{"compound": "gas-phase dissociative electron attachment e⁻ + 4-NCC6H4NH2 → C7H4N⁻ (SMILES N#Cc1cc[c]cc1) + NH2", "system": "parent molecule: 4-aminobenzonitrile", "method": "r²SCAN-D4//ωB97X-D3(BJ)", "remark": "not checked against measurements", "minimum energy thermochemically required for the reaction at 0 K [eV]": 2.73}
{"compound": "amorphous In-Ga-Zn oxide (In:Ga:Zn = 1:1:2)", "system": "O atom (bonded to 1 Ga and 3 Zn; 2.94 Å from the defect) at an O vacancy holding one H (charge -1; as H on metal; the missing O was bonded to 1 In and 2 Zn; nearest metals Zn at 1.6 Å, Zn at 1.9 Å, In at 2.0 Å, Zn at 3.0 Å and Zn at 3.1 Å)", "method": "LAK on r²SCAN geometries", "remark": "such values missed their lab check; a learned potential made the glass; it may ionize in a larger cell; metals trap two of the electrons, and in HSE06 such forms are almost never as stable as charge +1", "C_Q (e²qQ/h) of ¹⁷O [MHz]": -1.07}
{"compound": "self-trapped holes (a peroxide at charge +2) in amorphous In-Ga oxide (In:Ga = 1:1)", "system": "charge +2, as a peroxide ion, with O bonded to Ga at 1.87 Å, In at 2.18 Å, and O bonded to Ga at 1.93 Å, In at 2.59 Å", "method": "r2SCAN meta-GGA", "remark": "a learned potential made the glass", "O–O bond distance [Å]": 1.476, "maximum harmonic wavenumber ν̃_max of the defect atoms, host held fixed [cm-1]": 887, "avg. Bader charge per atom of that O [e]": -0.71}
{"compound": "H in place of one Ni atom 4.0 Å below the Ni/Si-terminated NiSi(111) surface", "system": "axes b < a < c, H sits at the side of the vacancy, whose formation is included", "method": "rev-vdW-DF2", "vertical position of H above the clean surface's outermost atoms [Å]": -3.90, "distance of H from the ideal lattice position [Å]": 1.16, "d_min(H–Ni) [Å]": 1.58, "d_min(H–Si) [Å]": 1.73, "net Bader charge of H [e]": -0.39, "maximum relaxation distance of any host atom [Å]": 0.14}
{"compound": "tetragonal polymorph of ZrO2 (P42/nmc) with silicon replacing 18.8% of the host cations", "system": "fully relaxed, single Zr26Si6O64 SQS", "method": "HSE06 hybrid DFT", "remark": "the same calculation in r2SCAN+rVV10 missed its lab check; the tetragonal cell is distorted, and is tetragonal only on average", "mean static dielectric constant at fixed strain": 22.8, "smallest principal value of εr^S (static)": 19.4, "middle eigenvalue of the static dielectric tensor at fixed strain": 22.0, "highest principal static relative permittivity at constant strain": 27.1}
{"compound": "amorphous SiO2", "system": "one NH3 molecule, at one cell's lowest site, centred 2.22 Å from the nearest atom of the undisturbed glass, closest contact N to Si 2.02 Å, at rest", "method": "r²SCAN+rVV10", "remark": "a learned potential made the glass", "sum of the net Bader charges of the molecule's atoms [e]": 0.06, "longest molecular bond length [Å]": 1.023, "maximum host-atom displacement [Å]": 0.29, "host strain energy [eV]": 1.19}
{"compound": "beta-Si3N4", "system": "substitutional C on the Si site, q = +1, point group Cs", "method": "HSE06 at r²SCAN's lattice", "average C–N bond length over 3 bonds to the defect C [Å]": 1.393}
{"compound": "surface-fluorinated α-Al2O3(0001), 15.3 F nm⁻²", "system": "ligand transfer F* + BCl3 → Cl* + BFCl2, which hands Cl to a top Al atom (originally bonded to 3 O and 3 F), cell area 1.37 nm²", "method": "RPBE//r²SCAN+rVV10", "remark": "not checked against measurements", "adsorption energy before reaction (negative if bound) [eV]": 0.18, "energy of the separated products relative to the separated reactants, in the most stable surface configuration found [eV]": 0.76}